[B3LYP-D4/C-PCM] Si–C bond breaking by OH⁻ ions in aqueous solution for SiF3–CH2Cl, a cluster model of an unexposed or plasma-treated low-k dielectric film, 3 further explicit waters, etchant at 1 mol/L, associative path (remark: this method missed its lab check): Gibbs energy rise at 25 °C (between the two points that set ωB97M-V's barrier) = 139.7 kJ/mol
[B3LYP-D4/C-PCM] Si-O bond cleavage of Si(OH)2-O in ring Si(OH)2O(SiH2O) (strained-SiO2 cluster model) by H2O with NH3 assistance, in aqueous solution, 3 further explicit waters, etchant at 1 mol/L, associative path (remark: this method missed its lab check): Gibbs energy rise at 25 °C (between the two points that set ωB97M-V's barrier) = 16.5 kJ/mol
[B3LYP-D4/C-PCM] the aqueous cleavage of the Si-N bond of Si(NH2)2-NH in the ring Si(NH2)2NH(SiH2NH)3 (a cluster model of silicon nitride) by water, 3 further explicit waters, in pure water, associative path (remark: this method missed its lab check; ωB97M-V's Si-N barriers are far below those from measured etch rates): Gibbs energy rise at 25 °C (between the two points that set ωB97M-V's barrier) = 79.6 kJ/mol
[B3LYP-D4/C-PCM] aqueous-phase Si–H scission by OH⁻ in the Si(SiH3)3-H cluster model of Si, 4 further explicit waters, etchant at 1 mol/L, associative path (remark: this method missed its lab check): Gibbs energy rise at 25 °C (between the two points that set ωB97M-V's barrier) = 86.9 kJ/mol
[B3LYP-D4/C-PCM] In–N bond cleavage in In(OH)2(H2O)-NH2 (a cluster model of InN) by HBr in aqueous solution, 3 further explicit waters, etchant at 1 mol/L, its parts already together, a path on which the metal first binds the new group (remark: this method missed its lab check; the metal has fewer neighbors than in many solids, so may react far more easily than its film; the metal may hold too few waters; ωB97M-V's barriers on metals are below measured ones): Gibbs energy rise at 25 °C (between the two points that set ωB97M-V's barrier) = 47.1 kJ/mol
[B3LYP-D4/C-PCM] the aqueous cleavage of the Si-N bond of SiF3-N(CH3)SiH3 (a cluster model of SiCN) by acid hydrolysis with H3O⁺, 3 further explicit waters, etchant at 1 mol/L, associative path (remark: this method missed its lab check; ωB97M-V's Si-N barriers are far below those from measured etch rates): Gibbs energy rise at 25 °C (between the two points that set ωB97M-V's barrier) = 64.9 kJ/mol
[B3LYP-D4/C-PCM] HF-mediated Si–N bond cleavage in the Si(OH)3-NHSiH3 cluster model of SiN_x in water, 2 further explicit waters, etchant at 1 mol/L, associative path (remark: this method missed its lab check; ωB97M-V's Si-N barriers are far below those from measured etch rates): Gibbs energy rise at 25 °C (between the two points that set ωB97M-V's barrier) = 56.7 kJ/mol
[B3LYP-D4/C-PCM] aqueous cleavage of the Si-H bond of Si-H on the dimer of a nine-atom cage cut from Si(100) and capped with H (a cluster model of silicon) by NH2O⁻, 3 further explicit waters, etchant at 1 mol/L, associative path (remark: this method missed its lab check): Gibbs energy rise at 25 °C (between the two points that set ωB97M-V's barrier) = 92.8 kJ/mol
[B3LYP-D4/C-PCM] aqueous cleavage of the Si-Si bond of SiH-Si at a corner of a ten-atom cage cut from silicon and capped with H, as on a (111) face (a cluster model of silicon) by F⁻ with NH4⁺, 3 further explicit waters, etchant at 1 mol/L, its parts already together, direct path with no adduct (remark: this method missed its lab check; rough, as its top isn't a saddle; B3LYP-D4 and ωB97M-V disagree, so the saddle may be misplaced): Gibbs energy rise at 25 °C (between the two points that set ωB97M-V's barrier) = 141.3 kJ/mol
[B3LYP-D4/C-PCM] Ge(OH)3–OGe(OH)3 + H2O (aqueous Ge–O cleavage, GeO2 cluster model), 4 further explicit waters, in pure water, associative path (remark: this method missed its lab check): Gibbs energy rise at 25 °C (between the two points that set ωB97M-V's barrier) = 40.1 kJ/mol
[B3LYP-D4/C-PCM] aqueous cleavage of the Si-H bond of Si-H on the dimer of a nine-atom cage cut from Si(100) and capped with H (a cluster model of silicon) by F⁻ with NH4⁺, 3 further explicit waters, etchant at 1 mol/L, its parts already together, associative path (remark: this method missed its lab check): Gibbs energy rise at 25 °C (between the two points that set ωB97M-V's barrier) = 140.4 kJ/mol
[B3LYP-D4/C-PCM] V–O bond cleavage in VO(OH)2-OVO(OH)2 (a cluster model of V2O5) by HCl in aqueous solution, 3 further explicit waters, etchant at 1 mol/L, its parts already together, a path on which the metal first binds the new group (remark: this method missed its lab check; the metal has fewer neighbors than in many solids, so may react far more easily than its film; the metal may hold too few waters; ωB97M-V's barriers on metals are below measured ones; forms with a further bridge, which can be much lower, were left out): Gibbs energy rise at 25 °C (between the two points that set ωB97M-V's barrier) = 42.5 kJ/mol